Calculated properties

compound, space group, system, theory, remark, result
C, Fd-3m, "Ge on C's site next to a vacancy of C, charge -1, spin 1/2, about C2h symmetry, nucleus: C with 4 C at 1.52 to 1.55 Å, 2.44 Å from the atom with the most spin, mean of 4 alike", PBEsol on HSE06 geometries, not a gapped ground state in this method, isotropic ¹³C hyperfine coupling a 7.04 MHz; axial ¹³C hyperfine coupling b (A∥ = a + 2b) 1.74 MHz; net spin on the atom (in its Voronoi cell) 0.012 electrons
4H-SiC, -, "(B_C–P_C) defect complex, 4H polytype, charge +1, spin 1/2, on the quasi-cubic site of C and the quasi-cubic site of C, about C1 symmetry, nucleus: C with 4 Si at 1.88 to 1.90 Å, 3.07 Å from the atom with the most spin", HSE06, -, isotropic ¹³C hyperfine coupling a 18.5 MHz; axial ¹³C hyperfine coupling b (A∥ = a + 2b) 8.09 MHz; net spin on the atom (in its Voronoi cell) 0.075 electrons; net s spin on the atom (in its PAW sphere) 0.004 electrons; net p spin on the atom (in its PAW sphere) 0.043 electrons
bixbyite In₂O₃, Ia3̄, "(C_O–Sn_In) defect complex, charge 0, spin 1/2, on the In site with 6 O at a mean 2.18 Å, about C1 symmetry, nucleus: C with 1 Sn at 2.12 Å and 3 In at 2.15 to 2.40 Å, part of the defect and with the most spin", PBEsol on HSE06 geometries, -, isotropic ¹³C hyperfine coupling a 58.9 MHz; axial ¹³C hyperfine coupling b (A∥ = a + 2b) 51.5 MHz; net spin on the atom (in its Voronoi cell) 0.639 electrons
HfO₂, Pca2₁, "(C_O–C_O) defect complex, charge +1, spin 1/2, on the O site with 4 Hf at a mean 2.18 Å and the O site with 4 Hf at a mean 2.18 Å, about C1 symmetry, nucleus: C with 1 C at 1.31 Å and 4 Hf at 2.23 to 2.58 Å, part of the defect and with the most spin", DD-PBE0 on HSE06 geometries, the electron may be partly the host's own, isotropic ¹³C hyperfine coupling a 5.19 MHz; axial ¹³C hyperfine coupling b (A∥ = a + 2b) 27.8 MHz; net spin on the atom (in its Voronoi cell) 0.303 electrons
α-Al₂O₃, -, "(C_Al–Zr_Al) defect complex, charge -1, spin 1/2, about C1 symmetry, nucleus: C with 1 O at 1.28 Å and 1 Zr at 2.24 Å, part of the defect and with the most spin", r2SCAN on HSE06 geometries, this charge is never the stable one; in a test radical the isotropic part was over 25% off the all-electron value, isotropic ¹³C hyperfine coupling a 246 MHz; axial ¹³C hyperfine coupling b (A∥ = a + 2b) 81.6 MHz
AlN, -, "(C_N–Ga_Al) defect complex, charge +1, spin 1, about C1 symmetry, nucleus: C with 3 Al at 1.98 to 2.15 Å and 1 Ga at 2.00 Å, part of the defect and with the most spin", r2SCAN on HSE06 geometries, in a test radical the isotropic part was over 25% off the all-electron value, isotropic ¹³C hyperfine coupling a 66.8 MHz; axial ¹³C hyperfine coupling b (A∥ = a + 2b) -28.0 MHz